| Crystal | Space group | Method | Remark | Harmonic average of the effective mass of holes over crystal directions [m_e] |
|---|---|---|---|---|
| Ca2Mg2SiGe | Pmc21 | HSE06 | doubtful: the gap is so narrow that the bands may be inverted | 0.215 |